formula & system & theory & remark & heaped or upright form energy, taken relative to the flat-lying form [eV] \\
\hline
supported Fe4 cluster on low-cristobalite SiO2(101) covered with OSiMe3 at 2.4 groups/nm² and OH at 2.4 groups/nm² & adsorbed without reacting with the surface & HSE06+D3(BJ)//r2SCAN+rVV10 & the same calculation in r2SCAN+rVV10 missed its lab check; may include a change of the surface itself; an atom lies within the surface; a lower flat form between the capping groups may have been missed; rests on an intact structure that is metastable against reacting with the surface; the flat form isn't level & -1.01 \\
adsorbed Zn4 cluster on the basal plane of monolayer 1T-SnS2 & adsorbed without reacting with the surface & PBEsol & the same calculation in r2SCAN+rVV10 missed its lab check; the flat form isn't level & 0.18 \\
RuO2(110)-supported Pd_4 cluster (bare support) & adsorbed without reacting with the surface & r2SCAN+rVV10 & this method missed its lab check; the slab's magnetism may be an artefact & 0.37 \\
a 3-atom Bi cluster on a free monolayer of MoS2, with one top S in 16 missing & unreacted with the surface & PBEsol & the same calculation in r2SCAN+rVV10 missed its lab check; the flat form isn't level & -0.35 \\
Mg_4 on single-layer MoTe2 & adsorbed without reacting with the surface & r2SCAN+rVV10 & this method missed its lab check & 0.00 \\
4-atom Al cluster on TiN(111) terminated by a complete NH layer at the positions of the next N layer & adsorbed without reacting with the surface & r2SCAN+rVV10 & this method missed its lab check; rests on an intact structure that is metastable against reacting with the surface; an idealized termination & -0.63 \\
a 6-atom Sb cluster on bare InP(110) & unreacted with the surface & HSE06+D3(BJ)//r2SCAN+rVV10 & the same calculation in r2SCAN+rVV10 missed its lab check & -0.57 \\
cluster of 4 silver atoms on hydroxylated monoclinic HfO2(-111) with terminal and bridging OH densities of 2.3 and 2.3 per nm² & adsorbed without reacting with the surface & HSE06+D3(BJ)//r2SCAN+rVV10 & the same calculation in r2SCAN+rVV10 missed its lab check & 0.35 \\
Ta(110)-supported Zn2 cluster & adsorbed without reacting with the surface & PBEsol & the same calculation in r2SCAN+rVV10 missed its lab check & 1.29 \\
cluster of 6 Bi atoms on W(110) precovered with 0.5 ML of O at threefold sites in a (2×1) pattern & adsorbed without reacting with the surface & r2SCAN+rVV10 & this method missed its lab check; the flat form isn't level & 0.14 \\
GaAs(110)-supported Mn_5 cluster (bare support) & adsorbed without reacting with the surface & rev-vdW-DF2 & the same calculation in r2SCAN+rVV10 missed its lab check; a larger cell may hold a lower, longer shape; the flat form isn't level & 0.44 \\
RuAl(110)-supported Sb_5 cluster (bare support) & adsorbed without reacting with the surface & r2SCAN+rVV10 & this method missed its lab check; the program warned about an electronic state; the slab's magnetism may be an artefact & 2.00 \\
a 5-atom Sb cluster on bare MgO(100) & unreacted with the surface & PBEsol & the same calculation in r2SCAN+rVV10 missed its lab check; the flat form isn't level & -0.53 \\
Zn cluster of 3 atoms on β-Si3N4(10-10) carrying 4.5 NH2/nm² and 4.5 NH/nm² & adsorbed without reacting with the surface & rev-vdW-DF2 & the same calculation in r2SCAN+rVV10 missed its lab check; may include a change of the surface itself & 0.09 \\
Fe 4-mer on Si(111) with a complete CH3 termination of one CH3 on every top Si atom & adsorbed without reacting with the surface & HSE06+D3(BJ)//r2SCAN+rVV10 & the same calculation in r2SCAN+rVV10 missed its lab check; may include a change of the surface itself; an atom lies within the surface; the lowest form lies wholly beneath the top layer; the two forms lie at unlike depths, so it's no preference of shape; the flat form isn't level & 3.12 \\
a 5-atom Nb cluster on Al(111) & unreacted with the surface & RPBE & the same calculation in r2SCAN+rVV10 missed its lab check; rests on an intact structure that is metastable against reacting with the surface & 0.19 \\
cluster of 6 Zn atoms on pristine, unpassivated wurtzite ZnO(10-10) & adsorbed without reacting with the surface & rev-vdW-DF2 & the same calculation in r2SCAN+rVV10 missed its lab check; a larger cell may hold a lower, longer shape & -0.01 \\
cluster of 5 In atoms on Mo(110) precovered with 0.5 ML of O at threefold sites in a (2×1) pattern & adsorbed without reacting with the surface & r2SCAN+rVV10 & this method missed its lab check; a larger cell may hold a lower, longer shape & 0.64 \\